DFT results

hybrid DFT (HSE06) gives Ga substituting for Mg in Mg2AgInS4 in I-42m (1 in 10) (remark: doubtful: it includes the strain energy of another functional's geometry) a substitution energy of 2.95 eV.
DFT (r2SCAN) gives the point defect Hf$_\text{Ga}$ in FeCo$_{2}$Ga in No. 225 (1 in 8) a substitution energy of 0.35 eV.
DFT (r2SCAN) gives Ge substituting for V in Ba3V2O8 in R-3m (1 in 8) a substitution energy of 5.94 eV.
DFT (r2SCAN) predicts that Se substituting for Te (7-fold site) in CuAu2Te4 in C2/m (1 in 16) (remark: doubtful: it includes the strain energy of another functional's geometry) has a substitution energy of -0.07 eV.
PET-MAD-S 1.6 (machine-learned potential) gives Sn substituting for Al in CoNiCuAl in F-43m (1 in 8) a substitution energy of 1.28 eV.
hybrid DFT (HSE06) predicts that the point defect Rb$_\text{Cs}$ in CsK$_{2}$Au$_{3}$Sb$_{2}$ in No. 166 (1 in 4) (remark: doubtful: it includes the strain energy of another functional's geometry) has a substitution energy of 0.12 eV.
BEEF-vdW gives Ba substituting for Rb (site 1 of 2) in RbCl in R3m (1 in 14) (remark: doubtful: it includes the strain energy of another functional's geometry) a substitution energy of 0.65 eV.
DFT (PBEsol) gives the point defect N$_\text{O}$ (2-fold site) in IrCu$_{2}$O$_{5}$ in No. 15 (1 in 30) a substitution energy of 2.68 eV.